Calculated properties

formula; space group; theory; remark; conduction-band effective mass [m_0]
orthorhombic ZnSnPAs; No. 24; rMS-RPBEl; -; 0.04
tetragonal NaAuAl₂Se₄; No. 82; PBEsol+D4; -; 0.14
rhombohedral Ba₂LaTaS₆; No. 148; r2SCAN; -; 0.48
trigonal Cd₃Mg₃S₂Se₄; No. 156; r2SCAN+D3(BJ)-ATM; -; 0.19
monoclinic K₄Pt₂SeS₃; No. 5; r2SCAN; -; 0.66
orthorhombic MgPb₂SSe₂; No. 36; PBEsol; -; 0.18
orthorhombic MgCd₃Se₂Te₂; No. 38; r2SCAN; -; 0.12
Sn2Bi2STe4; R3m; mBEEF; doubtful; 0.23
KGeH3; R3m; PBEsol; doubtful; 0.59
tetragonal Ca₄ZnO₅; No. 79; r2SCAN; -; 0.43
monoclinic LuInSi₂O₇; No. 5; PBEsol; -; 0.44
orthorhombic InAl₂P₂Sb; No. 44; PBEsol; doubtful: the gap is so narrow that the bands may be inverted; 0.33
monoclinic KLi₂SbSe₃S; No. 8; PBEsol; -; 0.52
Ag2CdTiS2Se2; Fmm2; HSE06; -; 0.90
BiGaO2S; P4mm; BEEF-vdW; -; 0.32
monoclinic SnZrPb₂O₇; No. 5; LAK; -; 1.17
trigonal cobalt metaphosphate (CoP₂O₆); No. 162; r2SCAN; "not the ground state; doubtful"; 4.49
Pb8SSe6Te; Cmmm; r2SCAN; doubtful; 0.15
cubic MgK₂ZnF₆; No. 225; HSE06; -; 0.52
cubic BaRaCaWO₆; No. 216; r2SCAN; -; 0.82
monoclinic K₂YBiSe₄; No. 10; r2SCAN; -; 0.36
Sr3Sc2Au2O5Se2; I4/mmm; PBEsol; -; 0.28
cubic TiAuGa; No. 216; r2SCAN; -; 0.81
monoclinic Rb₂H₂S; No. 15; TASK; -; 0.65
monoclinic BeMg₃SeTe₃; No. 8; PBEsol; -; 0.22
Cs2Li4Br3Cl3; I222; LDA; -; 0.38
tetragonal In₂S₂Te; No. 109; LDA; -; 0.19
tetragonal NaLiSe; No. 129; rMS-RPBEl; -; 0.27
Mg3Se2Te; I-4m2; LDA+SOC; -; 0.18
triclinic MgZn₃Ge₄As₈; No. 1; PBEsol; doubtful: the gap is so narrow that the bands may be inverted; 0.03
trigonal RbNaZn₂Sb₂; No. 164; TASK; -; 0.10
rhombohedral MgCdO₂; No. 160; TASK; -; 0.32